Calculated properties

Task: estimate the r2SCAN result for Na2CuPS4 (I-4, no. 82).
Answer: nearest neighbours (P–S) 2.06 Å, nearest neighbours (Cu–S) 2.29 Å and nearest neighbours (Na–S) 2.73 Å

Q: What does r2SCAN give for ScZr4Zn5 (P4/mmm, no. 123)?
A: The mean Bader basin volume (Sc) is 12.1 Å³, the mean Bader basin volume (Zr) is 17.0 Å³ and the mean Bader basin volume (Zn) is 20.7 Å³.

Task: estimate the r2SCAN result for KSF5 (Pnma).
Answer: calculated band gap 5.39 eV

Task: estimate the r2SCAN result for HfZrV2As2 (I4mm, no. 107).
Answer: absorption of a small sphere in water (400 to 700 nm) 14 μm²/μm³ and absorption of a small sphere in water (700 to 1350 nm) 4.6 μm²/μm³